formula; theory; remark; result
single hydrogen atom at an oxygen vacancy site in amorphous In-Ga-Sn oxide, cation ratio In:Ga:Sn = 4:1:1; DD-PBE0; "a learned potential made the glass; not checked against measurements; leaves out levels buried in the valence band; some of its traps are shallow in r2SCAN, and may ionise in a larger cell"; standard deviation over sites of the occupied Kohn-Sham defect level, charge -1 0.33 eV
hydrogen interstitial (H_i) in amorphous In-Y oxide with In:Y = 5:1; HISS; "a learned potential made the glass; not checked against measurements; leaves out levels buried in the valence band; some of its traps are shallow in r2SCAN, and may ionise in a larger cell"; spread (standard deviation) across sites of the occupied Kohn–Sham defect state for a hydroxyl next to two trapped electrons, charge state -1 0.38 eV
O-site vacancy in 2:1 In:Al amorphous oxide (cation atomic ratio); r2SCAN; "a learned potential made the glass; probably too shallow; leaves out levels buried in the valence band; some of its traps are shallow in r2SCAN, and may ionise in a larger cell"; standard deviation over sites of the occupied Kohn-Sham defect level, charge 0 0.29 eV
an O vacancy holding one H in amorphous In-La oxide (In:La = 5:1); r2SCAN; "a learned potential made the glass; not checked against measurements; leaves out levels buried in the valence band; some of its traps are shallow in r2SCAN, and may ionise in a larger cell"; standard deviation over sites of the occupied Kohn-Sham defect level, charge -1 0.44 eV
interstitial H in amorphous In-W oxide (In:W = 5:1); HSE06; "a learned potential made the glass; not checked against measurements; leaves out levels buried in the valence band"; spread (standard deviation) across sites of the occupied Kohn–Sham defect state for a hydroxyl next to two trapped electrons, charge state -1 0.24 eV